Simulation summary

Q: What does RPBE-D3(0) on r2SCAN+rVV10 geometries give for one H atom on free-standing monolayer h-BN with a 21.8° tilt boundary of pentagons and heptagons, with B-B bonds (the relaxed defect's two sides differ, and one is called the upper) (remark: barely checked against measurements)?
A: The binding energy (at its deepest site, against the free atom, positive if bound) is 1.45 eV, the energy relative to ½ H2 (at its deepest site) is 0.83 eV and the energy relative to an adatom on the pristine sheet (at its deepest site) is -1.40 eV.

Q: What does rev-vdW-DF2 on r2SCAN+rVV10 geometries give for one Se atom on free-standing graphene with a divacancy whose 4 rim atoms are replaced by O (remark: barely checked against measurements)?
A: The binding energy (at its deepest site, against the free atom, positive if bound) is 1.49 eV.

Q: What does RPBE on r2SCAN+rVV10 geometries give for Cs adatom on free-standing O-doped 1H-MoTe2 monolayer (one upper-face Te replaced by O) (remark: the same calculation in r2SCAN+rVV10 missed its lab check)?
A: The binding energy (at its deepest site, against the free atom, positive if bound) is 1.57 eV, the energy relative to the free atom (at the transition state for passing through) is 5.30 eV, the energy relative to an adatom on the pristine sheet (at its deepest site) is -0.62 eV and the energy relative to an adatom on the pristine sheet (at the transition state for passing through) is 6.26 eV.

Task: estimate the RPBE on rescaled r2SCAN geometries result for the Mn-N pair (Mn on Mo's site and interstitial N) in Mo (space group Im-3m) (108-site supercell, 3.52 Å apart, sharing 2 host neighbours, N beside 6 Mo) (remark: not checked against measurements; the functionals find different magnetic states; the interaction reaches far, so further shells and periodic images may matter).
Answer: binding energy (positive if they attract) 0.114 eV

Task: estimate the r²SCAN result for the H-O pair (interstitial H and O off-centre on a vacant Ni site) in NiSi (space group Pnma) (MnP type structure, 96-site supercell, 2.68 Å apart, sharing no host neighbours, H beside 3 Ni and 1 Si, O beside 3 Si) (remark: not checked against measurements; may include binding to the vacancy beside O).
Answer: binding energy (positive if they attract) 0.029 eV

Task: estimate the HSE06-D3(BJ) on r2SCAN+rVV10 geometries result for single Cl atom on free-standing 1H-WSe2 (monolayer), two Se vacancies, one per face, at the shortest possible distance (remark: barely checked against measurements).
Answer: binding energy (at its deepest site, against the free atom, positive if bound) 3.58 eV, energy relative to ½ Cl2 (at its deepest site) -2.26 eV and energy relative to an adatom on the pristine sheet (at its deepest site) -2.65 eV

Task: estimate the r2SCAN+rVV10 result for single Re atom on freestanding 1H-MoSe2 monolayer with one Se vacancy in the top Se layer (remark: this method missed its lab check).
Answer: binding energy (at its deepest site, against the free atom, positive if bound) 4.93 eV, energy relative to bulk Re (at its deepest site) 3.03 eV and energy relative to an adatom on the pristine sheet (at its deepest site) -3.61 eV

Task: estimate the RPBE on rescaled r2SCAN geometries result for the Ru-O pair (Ru on Al's site and interstitial O) in Al (space group Fm-3m) (108-site supercell) (remark: not checked against measurements; may not be converged with the k-mesh).
Answer: binding energy (of the most stable configuration found, positive if they attract) 0.033 eV

Q: What does RPBE on rescaled r2SCAN geometries give for the Cu-S pair (Cu on Ru's site and S on Ru's site) in Ru (space group P63/mmc) (96-site supercell, 2.36 Å apart, on lattice sites 2.71 Å apart, sharing 4 host neighbours) (remark: the same calculation in r2SCAN missed its lab check on indium's pairs in Cu and Ag)?
A: The binding energy (positive if they attract) is 0.075 eV.

Task: estimate the HSE06-D3(BJ) on r2SCAN+rVV10 geometries result for one S atom on free-standing graphene with a six-atom hole (one ring) whose 6 rim atoms each carry one F (remark: barely checked against measurements).
Answer: binding energy (at its deepest site, against the free atom, positive if bound) 1.21 eV and energy relative to an adatom on the pristine sheet (at its deepest site) -0.68 eV

Q: What does HSE06+rVV10 on r2SCAN+rVV10 geometries give for one Mg atom on free-standing monolayer GaSe with one Se vacancy in the upper face (remark: the same calculation in r2SCAN+rVV10 missed its lab check; may not be converged; a lower state that displaces an atom of the sheet isn't counted)?
A: The binding energy (at its deepest site, against the free atom, positive if bound) is 0.86 eV and the energy relative to an adatom on the pristine sheet (at its deepest site) is -0.66 eV.

Q: What does PBEsol on rescaled r2SCAN geometries give for the Cu_Ru + C_i defect complex in RuAl (space group Pm-3m) (CsCl type structure, 108-site supercell, 3.73 Å apart, sharing 1 host neighbour, C beside 2 Al and 4 Ru) (remark: not checked against measurements)?
A: The binding energy (positive if they attract) is -0.125 eV.

Q: What does rev-vdW-DF2 on r2SCAN+rVV10 geometries give for single Rh atom on freestanding pristine monolayer PtSe2 in the 1T phase (remark: the same calculation in r2SCAN+rVV10 missed its lab check; may not be converged; at its deepest site the atom has taken the place of one Pt, which it pushed off)?
A: The binding energy (at its deepest site, against the free atom, positive if bound) is 3.73 eV.

Q: What does rev-vdW-DF2 on r2SCAN+rVV10 geometries give for one Re atom on free-standing monolayer 1H-MoS2 with two neighbouring empty S columns (remark: the same calculation in r2SCAN+rVV10 missed its lab check; at its deepest site the atom has taken the place of one Mo, which it pushed off)?
A: The binding energy (at its deepest site, against the free atom, positive if bound) is 6.01 eV and the energy relative to an adatom on the pristine sheet (at its deepest site) is -4.14 eV.

Q: What does r²SCAN give for the Ti_Rh + N_i defect complex in Rh (space group Fm-3m) (108-site supercell, 2.03 Å apart, sharing 4 host neighbours, N beside 5 Rh) (remark: not checked against measurements; the interaction reaches far, so further shells and periodic images may matter)?
A: The binding energy (positive if they attract) is 0.376 eV.

Q: What does rev-vdW-DF2 on r2SCAN+rVV10 geometries give for one V atom on free-standing monolayer 1H-WS2 with O in place of one S of the upper face (remark: the same calculation in r2SCAN+rVV10 missed its lab check)?
A: The binding energy (at its deepest site, against the free atom, positive if bound) is 2.32 eV, the energy relative to the free atom (at the transition state for passing through) is 0.75 eV, the energy relative to an adatom on the pristine sheet (at its deepest site) is -0.12 eV and the energy relative to an adatom on the pristine sheet (at the transition state for passing through) is 2.96 eV.